Calculated properties

A neutral zinc-on-titanium antisite (site 3 of 3) in Ti5Ir6Zn (C2/m, #12) (24-atom cell) was studied in HSE03, where its D(E) averaged from about 0.4 eV below to about 0.4 eV above E_F equals 0.354 states/eV per atom.

A (100) slab of SrSnS2 (Pmn2_1, #31) (10.4 Å film) was studied in SevenNet-l3i5 (machine-learned potential), where its surface energy equals 0.53 J/m2.